First-principles data

optB86b-vdW run on alpha-CF4 (C2/c, No. 15), under an applied pressure of 1.5 GPa finished: mean electron mass = 0.67 m_e
r2SCAN+D3(BJ) run on ScO2 (C2/m, No. 12) finished: mean electron mass = 1.55 m_e
r2SCAN meta-GGA run on MgAlNO (Pmc21, No. 26) finished: mean electron mass = 0.32 m_e
DFT (PBEsol) run on Tl2NaSbO4 (I-4) (remark: doubtful) finished: mean electron mass = 0.72 m_e
r2SCAN meta-GGA run on NaLi2Rh3S6 (R-3, No. 148), ε_[0001] = +0.8%, uniaxial (remark: doubtful) finished: mean electron mass = 0.61 m_e
HSE12 run on Cd4OTe3 (P3m1) finished: mean electron mass = 0.12 m_e
r2SCAN meta-GGA run on Mg2LaZnSb3 (P63/mmc, No. 194) finished: mean electron mass = 0.46 m_e
r2SCAN meta-GGA run on Pb3Sn2ZnS6 (C2/m) finished: mean electron mass = 0.19 m_e
BEEF-vdW run on RbBe4As3 (P4/mmm, No. 123) finished: mean electron mass = 0.41 m_e
DFT-LDA run on Cs6OSe2 (P-3m1, No. 164), under an applied pressure of 1 GPa finished: mean electron mass = 0.30 m_e
r2SCAN meta-GGA run on KBaSb (P-62m, No. 189) finished: mean electron mass = 0.26 m_e
r2SCAN+D3(BJ)-ATM run on RbF (R3m, No. 160) finished: mean electron mass = 0.49 m_e